- tetragonal HfTiGa4 (space group I-4m2, no. 119), neutral Hf-on-Ga antisite (HfGa) (next to 6 Ga, 2 Hf and 4 Ti), 24-atom simulation cell, with respect to the elemental phases: PBEsol energy of formation 1.06 eV
- monoclinic WMoTeSe3 (space group Cm, no. 8), neutral O interstitial (O_i), 24-atom simulation cell, with respect to the elemental phases: LAK (remark: doubtful: it includes the strain energy of another functional's geometry) energy of formation 0.67 eV